DFT results

Q: What does r2SCAN+U give for Sr2YAlCr2O7 [Ima2, No. 46]?
A: The mean Bader basin volume (Sr) is 16.6 Å³, the mean Bader basin volume (Y) is 12.2 Å³, the mean Bader basin volume (Al) is 3.6 Å³, the mean Bader basin volume (Cr) is 10.5 Å³ and the mean Bader basin volume (O) is 14.3 Å³.

Q: What does r²SCAN give for Ba8AgAu2N [Cmmm, No. 65]?
A: The mean Bader basin volume (Ba) is 43.8 Å³, the mean Bader basin volume (Ag) is 58.9 Å³, the mean Bader basin volume (Au) is 51.5 Å³ and the mean Bader basin volume (N) is 22.4 Å³.